reaction Mo(N(CH3)2)N* → Mo(N(CH3)2)* + N* on Mo/N-terminated β-Mo2N(001) by rev-vdW-DF2 -> Mo-N bond length in the transition state (breaking bond) 2.77 Å, magnitude of the TS imaginary frequency with the slab atoms held fixed 53 cm-1, Bader charge on the adsorbate in the transition state (net) -1.09 e, zero-point energy correction to the forward activation energy -0.04 eV